Computed values

Crystal & Space group & System & Functional & Average DOS within approximately ±0.4 eV of the Fermi level [states/eV per atom] \\
\hline
Mg$_{2}$AuAg & P4/mmm, tetragonal & neutral Ag monovacancy (V$_{\mathrm{Ag}}$), 32-atom cell & HSE & 0.252 \\